Task: estimate the DFT (LDA) result for the (11$\bar{2}$0) surface of trigonal ordered Cd$_{0.5}$Zn$_{0.5}$O [P3m1] (5.1 Å thick film).
Answer: ionization potential 6.2 eV